r²SCAN predicts that NbCo5 (Cmmm, orthorhombic) (spins ferromagnetic) has a net moment of 1.1 μB/atom.

HSE06 gives MgGa2SnN4 (Pmm2) (-2.4% uniaxial strain along [010]) a computed band gap of 1.8 eV.

optB88-vdW gives Zr3PtS2Se6 (P2/m, monoclinic) (remark: doubtful: it includes the strain energy of another functional's geometry) an energy of formation of -1.2 eV/atom.

HSE06+D3 predicts that POI3 (Pmn21, orthorhombic) has a density of 3.469 g/cm³, a mean distance to the nearest neighbour of 2.036 Å, a lattice constant a of 11.79 Å, a lattice constant b of 6.151 Å, a lattice constant c of 5.644 Å and a mean distance from the I site to its first shell of neighbours of 2.413 Å.

PET-MAD-S 1.6 (machine-learned potential) gives Hg2Cd4S3Se3 (P3m1, trigonal) (-0.8% biaxial strain in the (0001) plane) an energy relative to the unstrained cell of 0.929 meV/atom and a mean in-plane stress, positive in tension of -0.680 GPa.

PBEsol predicts that Zr2Co2Li (Immm, orthorhombic) (-3% uniaxial strain along [010]) has an energy relative to the unstrained cell of 6.773 meV/atom and a uniaxial stress, positive in tension of -4.482 GPa.

HSE06 gives CdZrN2 (I41/amd, tetragonal) a computed smallest direct gap of 2.693 eV.

HSE06 predicts that MgAuSb (P63mc, hexagonal) has a computed band gap of 0.0 eV.

HSE06 predicts that Sc2Pt6B (Fm-3m, cubic) has a lowest optical phonon at the zone centre (negative if imaginary) of 75.93 cm⁻¹.

HSE06 predicts that Ge3Si3C4 (Imm2) (+2.25% shear strain between [010] and [100]) has a density of states within about 0.2 eV of the Fermi level of 0.077 states/eV per atom.

r²SCAN gives L12 FePd3 a lattice constant a of 3.864 Å, a density of 10.80 g/cm³ and a mean distance to the nearest neighbour of 2.732 Å. Experiment gives FePd3 (Pm-3m) a = 3.851 Å (cP4, L1_2 type).

r²SCAN predicts that Y2HfO5 (Cmcm, orthorhombic) (-1.2% biaxial strain in the (001) plane) has a volume of 15 Å³/atom.

LDA+U predicts that Ba3NiN2O (P4/mmm) has a net moment of 0.3 μB/atom.

HLE16 predicts that BiO2 (C2/c) has a computed band gap of 1.3 eV. In the lab, BiO2 (C2/c) shows an optical gap of 2.0 eV (monoclinic, powder, UV-Vis diffuse reflectance).

HSE06 predicts that Ta2Sn2S7Se (P3m1, trigonal) (+4.5% shear strain between [11-20] and [1-100]) has a density of states within about 0.4 eV of the Fermi level of 0.252 states/eV per atom.

TASK gives CsVSb (P4/nmm, tetragonal) a density of states within about 0.2 eV of the Fermi level of 0.743 states/eV per atom and a largest spin moment on one atom of 2.263 μB.

r²SCAN predicts that WAlO4 (Cmmm, orthorhombic) (+0.75% uniaxial strain along [010]) has a computed band gap of 0.0 eV.

r²SCAN gives V2AlB2 (Cmmm, orthorhombic) a computed band gap of 0.0 eV.

HSE06 gives KHgN3O6 (R3, rhombohedral) (remark: doubtful) a hole mass (harmonic mean over directions) of 1.363 m_e.

SOGGA11 gives D019 Ti3In (P63/mmc) (+0.5% biaxial strain in the (0001) plane) a volume of 19 Å³/atom.

PBEsol predicts that MnFeCo3Pd3 (P4mm, tetragonal) has a volume of 12 Å³/atom.

HSE06 predicts that wurtzite CdSe (P63mc) has a computed smallest direct gap of 1.530 eV and a hole mass (harmonic mean over directions) of 0.279 m_e. Measurements on it find a band gap of 1.74 eV (hexagonal) and a hole mass of 0.6 m_e.

HSE06+D3 gives C3BrN (P21/m, monoclinic) a computed band gap of 4.9 eV.

GW (G0W0@HSE06) gives SiSn (P3m1) a computed band gap of 0.9 eV.